DFT results

Formula & Space group & Functional & Result \\
\hline
orthorhombic Ru2Sc7Te2 & Imm2, No. 44 & DFT (r2SCAN) & elastic tensor component C11 135 GPa; elastic tensor component C12 55.7 GPa; elastic tensor component C13 65.6 GPa; elastic tensor component C22 118 GPa; elastic tensor component C23 57.5 GPa; elastic tensor component C33 116 GPa \\
monoclinic C12H8O2N4 & C2/m, No. 12 & r²SCAN+rVV10 & elastic tensor component C44 1.9 GPa; elastic tensor component C55 9.8 GPa; elastic tensor component C66 1.3 GPa; elastic tensor component C15 0.6 GPa; elastic tensor component C25 -0.3 GPa; elastic tensor component C35 0.1 GPa \\